Calculated properties

formula	symmetry	case	method	remark	result
MnFeAs (10-10)	P-62m, No. 189	t_film = 10.7 Å	HSE06	-	DOS within ~0.2 eV of EF 0.328 states/eV per atom; near-EF spin polarization -11.78 %; largest on-site spin moment 3.989 Bohr magnetons
Mg2AuAg	Fm-3m	-	TM	-	DOS within ~0.2 eV of EF 0.273 states/eV per atom; mean Fermi velocity ⟨vF⟩ 12.65 10⁵ m/s
SrPdAl3	-	(100) film, about 13 Å thick, with Ga for the outermost Al	HISS	doubtful	DOS within ~0.2 eV of EF 0.375 states/eV per atom
ScAuAg	-	slab cut parallel to the (110) plane, thickness ≈ 7 Å	r2SCAN	-	DOS within ~0.2 eV of EF 0.671 states/eV per atom